Simulation summary

HSE run on an O vacancy near the interface of amorphous La2O3 on amorphous SiO2, 4.6 Å into the amorphous SiO2 from interface 2, at a site bonded to 2 Si (remark: one site in one model; this method missed its lab check) finished: Fermi level above the amorphous La2O3 VBM at which charge states 0 and -2 have equal formation energy = 4.55 eV, trap depth below the conduction band of amorphous La2O3, 0/-2 transition = 0.18 eV, Fermi level above the amorphous SiO2 VBM at which charge states 0 and -2 have equal formation energy = 6.76 eV, trap depth below the conduction band of amorphous SiO2, 0/-2 transition = 0.71 eV
TASK run on V_O near the a-La2O3/a-HfO2 interface, layer: amorphous La2O3, distance from interface 2: 0.4 Å, bonded atoms: 1 Hf + 3 La (remark: one site in one model; the defect moves or rebonds away from this site; a lower structure may be missing; the same calculation in HSE06 missed its lab check) finished: Fermi level above the amorphous La2O3 VBM at which charge states +2 and +1 have equal formation energy = 2.87 eV